When Cs3WH7 (Fmm2) is calculated with r²SCAN, the average atomic basin volume of cesium from Bader analysis is 37.6 Å³, the average atomic basin volume of tungsten from Bader analysis is 16.8 Å³ and the average atomic basin volume of hydrogen from Bader analysis is 11.4 Å³. We ran r²SCAN on Sc$_{12}$Ni$_5$Sn (#71) and found that its Sc 3d projected DOS at the Fermi level (states/eV per Sc atom) is 0.90, its Ni 3d projected DOS at the Fermi level (states/eV per Ni atom) is 0.39, its Sn 5s projected DOS at the Fermi level (states/eV per Sn atom) is 0.008 and its Sn 5p projected DOS at the Fermi level (states/eV per Sn atom) is 0.20.